{"compound": "ScZrC", "space_group": "Pmmn", "method": "r²SCAN", "mass per unit volume [g cm⁻³]": 4.71, "cohesion energy [eV per atom]": 6.44, "total DOS at the Fermi energy [per eV per atom]": 0.648}
{"compound": "LaTi₃NbN₅", "space_group": "Pmm2", "method": "r²SCAN", "mass per unit volume [g cm⁻³]": 6.50, "energy above the lowest-energy combination of other phases [meV/atom]": 61, "cohesion energy [eV per atom]": 6.52, "total DOS at the Fermi energy [per eV per atom]": 0.37}
{"compound": "K₂BeSiH₆", "space_group": "P3m1", "method": "r²SCAN", "mass per unit volume [g cm⁻³]": 1.22, "energy above the lowest-energy combination of other phases [meV/atom]": 49, "cohesion energy [eV per atom]": 2.64}
{"compound": "α-Al₂O₃", "method": "r²SCAN", "mass per unit volume [g cm⁻³]": 3.98, "cohesion energy [eV per atom]": 6.45, "experimental value": "density 3.97 g/cm³ (α (corundum), 298 K), cohesive energy 6.38 eV per atom (rhombohedral, atomization enthalpy at 298 K, thermochemical cycle)"}
{"compound": "CuReO₄", "space_group": "P2/c", "method": "r²SCAN", "mass per unit volume [g cm⁻³]": 7.97, "energy above the lowest-energy combination of other phases [meV/atom]": -3, "cohesion energy [eV per atom]": 5.24, "experimental value": "CuReO4 (phase not stated): density 5.7 g/cm³"}
{"compound": "UO₂Cl₂·H₂O", "space_group": "P2₁/m", "method": "r²SCAN+rVV10", "mass per unit volume [g cm⁻³]": 4.44, "energy above the lowest-energy combination of other phases [meV/atom]": 6, "cohesion energy [eV per atom]": 4.78}
{"compound": "ThTaMoO6", "space_group": "P21/c", "method": "r²SCAN+U+rVV10", "mass per unit volume [g cm⁻³]": 8.49}
{"compound": "Cu₃HgTeI₃", "space_group": "R3m", "method": "r²SCAN", "mass per unit volume [g cm⁻³]": 6.28, "energy above the lowest-energy combination of other phases [meV/atom]": 61, "cohesion energy [eV per atom]": 2.44}
{"compound": "Zn₂AlSiPSe₄", "space_group": "C222₁", "method": "r²SCAN", "mass per unit volume [g cm⁻³]": 4.36, "energy above the lowest-energy combination of other phases [meV/atom]": 21, "cohesion energy [eV per atom]": 3.48}
{"compound": "Zr₃Ta₆PbSnC₇", "space_group": "P3m1", "method": "r²SCAN", "mass per unit volume [g cm⁻³]": 11.83, "energy above the lowest-energy combination of other phases [meV/atom]": 66, "cohesion energy [eV per atom]": 7.59, "total DOS at the Fermi energy [per eV per atom]": 0.29}
{"compound": "Sc4GeSi2Te", "space_group": "Cmcm", "method": "r²SCAN+rVV10", "mass per unit volume [g cm⁻³]": 4.52, "cohesion energy [eV per atom]": 5.13, "total DOS at the Fermi energy [per eV per atom]": 0.485}
{"compound": "NbNi₄As₂", "space_group": "P4₂/mnm", "method": "r²SCAN", "mass per unit volume [g cm⁻³]": 8.93, "energy above the lowest-energy combination of other phases [meV/atom]": 24, "cohesion energy [eV per atom]": 4.74, "total DOS at the Fermi energy [per eV per atom]": 0.74}
{"compound": "pyrochlore Ca₂Ta₂O₇", "method": "r²SCAN+rVV10", "mass per unit volume [g cm⁻³]": 6.53, "cohesion energy [eV per atom]": 7.09}
{"compound": "Ca3Pd2", "space_group": "R-3", "method": "r²SCAN", "mass per unit volume [g cm⁻³]": 4.28, "cohesion energy [eV per atom]": 3.51, "total DOS at the Fermi energy [per eV per atom]": 0.373}
{"compound": "Bi₁₆HgZr₁₅O₅₆", "space_group": "P1", "method": "r²SCAN", "mass per unit volume [g cm⁻³]": 7.38, "cohesion energy [eV per atom]": 5.66}
{"compound": "Sc₂CoAl₃", "space_group": "P6₃/mmc", "method": "r²SCAN", "mass per unit volume [g cm⁻³]": 3.85, "energy above the lowest-energy combination of other phases [meV/atom]": -19, "cohesion energy [eV per atom]": 4.46, "total DOS at the Fermi energy [per eV per atom]": 0.23}
{"compound": "Re₅CN", "space_group": "P3̄m1", "method": "r²SCAN", "mass per unit volume [g cm⁻³]": 19.01, "energy above the lowest-energy combination of other phases [meV/atom]": 6, "cohesion energy [eV per atom]": 7.25, "total DOS at the Fermi energy [per eV per atom]": 0.23}
{"compound": "Ba₇Ru₈O₃₂", "space_group": "P1", "method": "r²SCAN", "mass per unit volume [g cm⁻³]": 4.59, "total DOS at the Fermi energy [per eV per atom]": 0.29}
{"compound": "SmYGe2", "space_group": "Cmcm", "method": "r²SCAN", "mass per unit volume [g cm⁻³]": 6.80, "energy above the lowest-energy combination of other phases [meV/atom]": 28, "total DOS at the Fermi energy [per eV per atom]": 0.50}
{"compound": "SnTa₄Nb₄O₂₁", "space_group": "P2/c", "method": "r²SCAN", "mass per unit volume [g cm⁻³]": 6.97, "energy above the lowest-energy combination of other phases [meV/atom]": 2, "cohesion energy [eV per atom]": 6.91}
{"compound": "BaMg₃₀B₄₂", "space_group": "P3", "method": "r²SCAN", "mass per unit volume [g cm⁻³]": 2.54, "energy above the lowest-energy combination of other phases [meV/atom]": 43, "cohesion energy [eV per atom]": 4.43, "total DOS at the Fermi energy [per eV per atom]": 0.24}
{"compound": "CuInMo₃I₈", "space_group": "P1̄", "method": "r²SCAN+rVV10", "mass per unit volume [g cm⁻³]": 5.75, "energy above the lowest-energy combination of other phases [meV/atom]": 83, "cohesion energy [eV per atom]": 3.16}
{"compound": "PbGe53", "space_group": "F-43m", "method": "r²SCANh", "mass per unit volume [g cm⁻³]": 5.45, "energy above the lowest-energy combination of other phases [meV/atom]": 17}
{"compound": "GdBi₁₅Te₁₅Se₁₆S", "space_group": "P1", "method": "r²SCAN+rVV10", "mass per unit volume [g cm⁻³]": 7.20, "energy above the lowest-energy combination of other phases [meV/atom]": 69, "cohesion energy [eV per atom]": 2.99}